Simulation summary

tetragonal Rh-Ni-Ga compound Rh2NiGa3 (space group P4/mmm), (110) slab, 8.5 Å slab by MACE-MPA-0 (machine-learned potential) => E_surf 1.06 J/m²
tetragonal Pd-Al compound Pd3Al (space group I4/mcm), (101) slab, 6.7 Å slab by DFT-PBEsol => E_surf 1.70 J/m²
tetragonal Fe-Pt compound FePt2 (space group I4/mmm), (001) slab, 22.6 Å slab by MEAM (force field) => E_surf 2.23 J/m²
Sr2SnSb2 (space group P4/mbm), (100) surface, 16.4 Å film by HSEsol+SOC (remark: doubtful: it includes the strain energy of another functional's geometry) => E_surf 0.41 J/m²
tetragonal Ca-Zn-Ga compound CaZnGa3 (space group I4mm), (100) slab, 8.3 Å slab by HSEsol (remark: doubtful: it includes the strain energy of another functional's geometry) => E_surf 0.99 J/m²
tetragonal scandium manganese germanide (ScMnGe) (space group P4/nmm), (001) slab, 6.7 Å slab by PBEsol+SOC => E_surf 1.02 J/m²
monoclinic HfO2 (space group P21/c), (100) surface, 10.0 Å film by DFT-PBEsol => E_surf 1.78 J/m²
monoclinic W-Mo compound W6Mo (space group C2/m), (100) slab, 9.0 Å slab by DFT-r2SCAN => E_surf 3.70 J/m²
tetragonal CuIn2PSe2 (space group I-4m2), (100) slab, 4.1 Å slab by DFT-PBEsol => E_surf 0.43 J/m²
tetragonal LaIr2B2C (space group I4/mmm), (100) slab, 9.6 Å slab by MACE-MPA-0 (machine-learned potential) => E_surf 1.85 J/m²
hexagonal Sc-Ir-In compound Sc3Ir2In3 (space group P-62m), (10-10) slab, 6.4 Å slab by BEEF-vdW (remark: doubtful: it includes the strain energy of another functional's geometry) => E_surf 1.45 J/m²
HfNiAuAl (space group P-3m1), (10-10) surface, 7.3 Å film by DFT-PBEsol => E_surf 2.28 J/m²
trigonal Y3PSe2 (space group P-3m1), (11-20) slab, 8.0 Å slab by rev-vdW-DF2 (remark: doubtful: it includes the strain energy of another functional's geometry) => E_surf 1.31 J/m²
ScSb (space group P63/mmc), (11-20) surface, 6.1 Å film by SevenNet-l3i5 (machine-learned potential) => E_surf 1.04 J/m²
orthorhombic V-Cr compound V11Cr (space group Cmmm), (010) slab, 12.5 Å slab by SevenNet-l3i5 (machine-learned potential) => E_surf 2.51 J/m²
tetragonal hafnium tantalum carbide (HfTaC2) (space group P4/nmm), (110) slab, 6.8 Å slab by SG4 (remark: doubtful: it includes the strain energy of another functional's geometry) => E_surf 1.88 J/m²